Calculated properties

Crystal  Space group  System  Theory  Remark  Vacuum work function [eV]
orthorhombic YNiGe₂(100) slab  Cmcm  4.0 Å thin film  LDA  -  4.1
monoclinic SrAgVTe₃(100) slab  P2₁/m  7.6 Å thin film  PBEsol  -  4.3
Zr₃Mn₃Ge₂Si  -  (101̄0) surface slab, around 11 Å in thickness, indices relative to the ordered structure's axes, outermost Ge exchanged for Sn  r²SCAN  -  3.9
tetragonal CaMgLa₂(110) slab  P4mm  10.4 Å thin film  BEEF-vdW  -  3.0
hexagonal Mg₃YCu₃(0001) slab  P6₃/m  4.4 Å thin film  HISS  -  3.9
tetragonal Sc₂Pd₂Ag(100) slab  P4/mbm  7.3 Å thin film  PBEsol  -  3.4
rhombohedral LuLaO₂(112̄0) slab  R3̄m  6.7 Å thin film  SG4  -  2.7
ZrIrAs  P-6m2  (11-20) surface, 8.7 Å film  r²SCAN  -  4.1
orthorhombic Mn₃P(001) slab  Cmcm  8.6 Å thin film  HSE06  not the ground state  3.7
tetragonal MgGa₂(110) slab  I4/mmm  4.3 Å thin film  PBEsol+D3(BJ)  -  4.1
trigonal CaYCu₂Ge₂(112̄0) slab  P3̄m1  4.2 Å thin film  WC  -  2.9
Sr2PdNiAs4  Amm2  (010) surface, 11.1 Å film  HSE06  -  3.6
SrNiSi2  R-3m  (10-10) surface, 5.6 Å film  r2SCAN+rVV10  -  3.5
AgAs2  P21/c  (001) surface, 11.6 Å film  PBEsol  -  4.8
tetragonal MnFe₂CoNi₂(110) slab  P4/mmm  6.9 Å thin film  SOGGA  -  4.6
RuRh2Pt  I4/mmm  (100) surface, 5.7 Å film  PBEsol  -  5.1
orthorhombic NbRh(110) slab  Pmma  5.1 Å thin film  HSE06  -  4.0
tetragonal Hf₃MnIr₂(110) slab  P4/mmm  9.2 Å thin film  PBEsol  -  4.2
VPtS2Se2  C2/m  sheet, 1 layer  rVV10  -  5.6
rhombohedral VO (vanadium(II) oxide)  R3̄m  (112̄0) surface, 9.2 Å thin film  PBEsol  doubtful  3.6
orthorhombic Mg₂LaPd(110) slab  Cmcm  11.9 Å thin film  MVS  -  3.7
trigonal Ca₂Pd₄InSn(101̄0) slab  P3̄m1  3.9 Å thin film  r²SCAN  -  3.4
SnGeSe2  -  neutral Sn vacancy (site 2 of 2) in a sheet, 32-atom cell  r²SCAN  doubtful  4.8
tetragonal BaAg₂BSe₄(100) slab  I4̄2m  17.0 Å thin film  HSE06  -  5.5